First-principles data

Formula, Space group, System, Theory, Computed bandgap [eV]
Cu₂Ag, P3₁12, -, HSEsol, 0.0
CaAu3Sn3, P21/m, "(010) surface, 4.7 Å film", vdW-DF2, 0.0
Zn₆Au₈Pd(0001) surface, R3̄, 10.6 Å film, DFT-HSE06, 0.0
HgCdTe₂, -, "(001) surface slab, about 12 Å thick (on the ordered crystal's own axes)", HSE12s, 1.5